DFT results

## Th2RhAu (space group P21/m)
isotropic Eliashberg theory in r2SCAN results
superconducting temperature by isotropic Eliashberg theory in r2SCAN: 0.8 K

## RbIrAs (space group P4/nmm, no. 129)
isotropic Eliashberg theory in r2SCAN results
superconducting temperature by isotropic Eliashberg theory in r2SCAN: 0.0 K

## Zr2Be2SiB (space group Pmmn, no. 59)
isotropic Eliashberg theory in r2SCAN results
superconducting temperature by isotropic Eliashberg theory in r2SCAN: 0.0 K

## MnP-type rhodium monoarsenide
isotropic Eliashberg theory in r2SCAN results
superconducting temperature by isotropic Eliashberg theory in r2SCAN: 0.6 K
expt.: superconducting temperature 0.58 K (B31)